DFT (r2SCAN) gives the (114) surface of Fe3Co4Si (space group I4/mmm) a surface energy of 2.51 J/m².